First-principles data

In experiments on BN (cubic, F-43m), the electron affinity is -0.3 eV. HSE06 predicts that a 2D sheet of r-boron nitride (2 layers) (remark: doubtful) has an electron affinity χ of 0.84 eV. r2SCAN predicts that the (010) surface of PbZnS2 (Cm) (3.7 Å film) has an electron affinity χ of 2.79 eV.